First-principles data

Compound, Space group, Functional, Remark, "E_mix (ref. ZrN and ZrC, both Fm-3m) [meV atom⁻¹]"
Zr3C2N, Immm, WC, doubtful: it includes the strain energy of another functional's geometry, -44.18
Zr3CN2, "Immm, #71", PBEsol, doubtful: it includes the strain energy of another functional's geometry, -38.05